We ran r²SCAN+rVV10 on triclinic C₁₈H₁₆BrN in No. 2 and found that its splitting of the top two valence bands is 0.08 eV. When rhombohedral YSc(BO₃)₂ in No. 148 is calculated with DFT-r2SCAN, the DOS effective mass md* of the conduction band is 3.9 m0, the effective DOS Nc (T = 300 K) is 1.9e+20 cm^-3, the CB1–CB2 separation is 0.32 eV, the mh* is 2.2 m0, the valence band DOS mass is 5.5 m0 and the effective DOS Nv (T = 300 K) is 3.3e+20 cm^-3. We ran DFT-r2SCAN on HfNbC in Pmn21 and found that its CIELAB lightness is 73, its CIE a* is 0.00, its color parameter b* is 2 and its CIE 1976 a,b chroma is 2. We ran DFT-r2SCAN on Y2CuGa in P4/mmm and found that its imaginary part of the interband dielectric function at 3 eV is 13 and its imaginary part of the interband dielectric function at 5 eV is 7.5. We ran r²SCAN+rVV10 on monoclinic InZr₂S₄ in No. 10 and found that its CIELAB lightness is 61, its CIE a* is -2, its color parameter b* is -11 and its CIE 1976 a,b chroma is 11. When Zr3Au5 in P4/mmm is calculated with DFT-r2SCAN, the bare conduction-electron plasma energy Ep is 2.53 eV, the minimum unscreened ħω_p over polarizations is 2.05 eV, the lowest-energy plasmon is 12.01 eV, the solar absorptance of an opaque sample is 48 %, the daylight transmission at 10 nm thickness is 24 % and the spectral extent of optical hyperbolicity is 0.00 eV. We ran r²SCAN+rVV10 on trigonal CsTlHgCl₆ in No. 149 and found that its ab-plane hole mass is 8.1 m0 and its hole eff. mass (c direction) is 30 m0. When orthorhombic Pd₅CuZn₂ in No. 55 is calculated with DFT-r2SCAN, the CIELAB lightness is 81, the CIE a* is 0.00, the color parameter b* is 2 and the CIE 1976 a,b chroma is 2.